fluorinated wurtzite ZnO(0001), with 5.6 bridging F per nm², etch step *ZnF2 + *O + HF(g) + H2O(g) → *ZnF2-F + *O-H + H2O(g) (HF splitting its H-F bond over ZnF2 and O, with H2O as the proton's relay), 1.08 nm² cell; RPBE//r²SCAN+rVV10 (remark: not checked against measurements; the polar slab has an unscreened field); coadsorption energy of the two molecules before reaction (negative = bound) -1.14 eV; reaction energy from the separated reactants to the separated products, at the best site found -0.24 eV
β-Si3N4(0001) with 6.0 F and 6.0 NH per nm², Al atom (in C4H10AlO; bonded to O and C, and to 2 F of the surface) of reacted AlMe2(OiPr) (split into C4H10AlFO (with F from the slab, on F) and CH3 (on Si)), coverage = 0.67/nm2; HSE06 ΔSCF on r²SCAN+rVV10 geometries (remark: its lab check passed, but had no case like this; its calibration, in a metal, may not carry over; other products may be lower); Al 2p3/2 XPS peak position on a binding-energy scale zeroed at the adsorbate-free surface's vacuum level and calibrated with one measured line 79.37 eV
molybdenum in Im-3m, uniaxial tension along [100] superimposed on a constant hydrostatic pressure of 8 GPa, other stress components relaxed, stress and strain relative to the hydrostatic state; DFT-r2SCAN; H(ε = 15%) − H(ε = 0) in tension 312.8 meV per atom
5-layer stack of BN in Ab Ca Ab Bc Cb stacking, stacking notation starts at the bottom, capitals mark anions; rev-vdW-DF2 (remark: not checked against measurements); Δz between the facing atomic planes of layers 1 and 2 (bottom layer = 1) 3.269 angstrom; Δz between the facing atomic planes of layers 2 and 3 (bottom layer = 1) 3.258 angstrom; Δz between the facing atomic planes of layers 3 and 4 (bottom layer = 1) 3.262 angstrom; Δz between the facing atomic planes of layers 4 and 5 (bottom layer = 1) 3.289 angstrom
gas-phase dissociative electron attachment e⁻ + Te(OH)(OEt) → Te(OH)⁻ + OEt; PBE0-D3(BJ)//ωB97X-D3(BJ) (remark: not checked against measurements; a structure keeps a stray imaginary mode); thermochemical threshold at 0 K 0.45 eV
the aqueous oxidation of the Ge-Si bond of GeH2(SiH3)-SiH3 (a cluster model of SiGe) by HO2⁻, no further explicit waters, etchant at 1 mol/L, an alternative to the lowest path found, multistep oxidation; DLPNO-CCSD(T)/CBS//B3LYP-D4 plus ωB97M-V/SMD solvation (remark: this method missed its lab check; rough, as a constrained structure stands in for a saddle; with so few waters the separated reactants lie too high, so the etchant seems too reactive; ωB97M-V's barriers for Ge and SiGe are far above those from measured etch rates); maximum Gibbs energy rise from the reactants or any minimum to a later transition state at 25 °C 29.8 kJ mol⁻¹
a-In–Ga–Zn–O with cation ratio In:Ga:Zn = 3:2:1, interstitial H (charge -1); DFT-r2SCAN (remark: not checked against measurements; a learned potential made the glass; without the cell's charged background, about 0.2 eV higher per unit of positive charge; with the core hole its sign may differ; some sites aren't minima in HSE06; some sites include a lasting rearrangement of the glass; most sites probably have a lower form); mean of 7 per-site averages of the initial-state O 1s XPS binding energy shift for oxygen within 4 Å of the defect, with respect to the same atoms in its absence -0.10 eV; lowest of 7 per-site averages of the initial-state O 1s XPS binding energy shift for oxygen within 4 Å of the defect, with respect to the same atoms in its absence -0.20 eV; ΔBE(O 1s) (initial state, with defect minus without for the same atoms, mean over O at r ≤ 4 Å from the defect, max over 7 sites) 0.00 eV
bare Cu(100), Cl atom (in ClMoO2; bonded to Mo) of reacted MoO2Cl2 (split into ClMoO2 (on Cu) and Cl (on Cu)), coverage 0.99 per nm²; r²SCAN+rVV10 (remark: other products may be lower); interatomic distance between bonded Cl and Mo atoms 2.26 angstrom; height relative to the topmost heavy atom of the surface before adsorption 3.7 angstrom